First-principles data

Calculations on atomic C adsorbed on Sc/Si-terminated ScSi(010) (axes c < a < b) with rev-vdW-DF2 (remark: this method missed its lab check) yield a formation energy (against CH4(g) and H2(g)) of 2.24 eV.
With r2SCAN+rVV10//rev-vdW-DF2, we obtain for the C(CH2CH3)(O)CHCHCHCHCH ring adsorbed on Mo(321) (remark: the same calculation in rev-vdW-DF2 missed its lab check) a formation energy (against CH4(g), H2O(g) and H2(g)) of 5.26 eV.
Calculations on O-vacancy defect near the interface between Al2O3 and Al0.25Ga0.75N(0001) (1.7 Å into amorphous Al2O3 from interface 2 (N face, (000-1), of Al0.25Ga0.75N), site bonded to 3 Al, E_F at the Al0.25Ga0.75N VBM, relative to O2 molecules) with r2SCAN (remark: one site in one model; a lower structure may be missing; not checked against measurements) yield a formation energy (charge +2) of 2.60 eV.
Calculations on SiBr2CH3 adsorbed on Si-terminated TiSi(210) (axes b < c < a) with RPBE//rev-vdW-DF2 (remark: the same calculation in rev-vdW-DF2 missed its lab check) yield a formation energy (against CH4(g), SiH4(g), HBr(g) and H2(g)) of -1.68 eV.